Calculated properties

NaSbF6 in Fm-3m by DFT-PBEsol (remark: doubtful) → hole effective mass (harmonic mean over directions) 5.303 m₀
rock-salt SrTe in Fm-3m, +1.6% biaxial strain in the (001) plane by LDA (VWN) → hole effective mass (harmonic mean over directions) 0.329 m₀